DFT results

We ran r2SCAN+rVV10 on a film of orthorhombic LaRh(010) on hexagonal Co(10-10) and found that its work of separation is 2.79 J/m², its shortest distance across is 2.54 Å and its contact potential is -2.02 eV.

When a film of hexagonal ZrB₂(10-11) on rhombohedral B₆O(10-11) is calculated with r2SCAN+rVV10 (remark: this method failed a lab check: work of separation), the work of separation is 3.40 J/m².